formula & symmetry & functional & remark & result \\
\hline
1 µm of AlP, doped to 1e15 cm⁻³ & - & VASP (PBE) & an upper limit & base-10 logarithm of the tunnel current density at breakdown -20 A/cm² \\
cubic perovskite SnCsF3 & - & DFT (r2SCAN) & - & magnetic moment per atom 0.00 μB/atom \\
CrOBr & Pmmn & r²SCAN+U+rVV10 & the magnetic order is undecided & maximum on-site magnetic moment 2.47 Bohr magnetons; spontaneous magnetization 0.67 T; min(E_non-FM) − EFM 0.0 meV per magnetic atom \\
ReSc & Pm-3m & DFT (PBE) & - & V/N 17.2 A^3/atom \\